Calculated properties

2H-WS2 [P63/mmc], Ru on W's site by r2SCAN+rVV10 (remark: the spin is unsure; a lower state may be missing) -> unpaired electrons (charge -1) 1, local moment on the Ru atom (charge -1, in its PAW sphere) 0.28 μB
ZnTe, rhenium on the zinc site (Re$_{\mathrm{Zn}}$) by r2SCAN+rVV10 (remark: the spin is unsure) -> unpaired electrons (charge +1) 0.0, unpaired electrons (charge 0) 1, local moment on the Re atom (charge 0, in its PAW sphere) 0.63 μB
rutile MgF2 [P42/mnm], Hf on Mg's site by DFT-r2SCAN (remark: the spin is unsure) -> unpaired electrons (charge +2) 0.0, unpaired electrons (charge +1) 1, unpaired electrons (charge 0) 2, unpaired electrons (charge -1) 1, local moment on the Hf atom (charge +1, in its PAW sphere) 0.71 μB, local moment on the Hf atom (charge 0, in its PAW sphere) 1.19 μB
tausonite (TiSrO$_{3}$), nitrogen on the oxygen site (N$_{\mathrm{O}}$) by DFT-r2SCAN (remark: the spin is unsure) -> unpaired electrons (charge +3) 2, unpaired electrons (charge +2) 1, unpaired electrons (charge -1) 0.0, local moment on the N atom (charge +3, in its PAW sphere) 0.85 μB, local moment on the N atom (charge +2, in its PAW sphere) 0.47 μB